When Fe5B2P (space group I4/mcm) is calculated with r²SCAN, the calculated density is 7.11 g/cc, the energy above the lowest-energy combination of other phases is -3 meV/atom, the E_coh is 5.18 eV/atom and the Fermi-level density of states is 0.57 per eV per atom.
We ran GW (G0W0 from r2SCAN) on ZnGaON (space group Pca2_1) (start: r²SCAN) and found that its calculated electronic band gap is 3.00 eV.
We ran r2SCAN+rVV10 on GaZrSe (space group P4/nmm) and found that its net magnetization is 0.00 Bohr magnetons per atom.
When BaPd2PbAs (space group I4/mmm) is calculated with r²SCAN, the net magnetization is 0.00 Bohr magnetons per atom.